DFT results

| formula | space group | method | hole mass 14° off [110] [m_0] | hole mass 4° off [1$\bar{1}$0] [m_0] | hole eff. mass (6° from ab-plane normal) [m_0] |
|---|---|---|---|---|---|
| C$_{7}$H$_{11}$N$_{3}$O$_{3}$ | #2 | r2SCAN+rVV10 | 8.5 | 18 | 46 |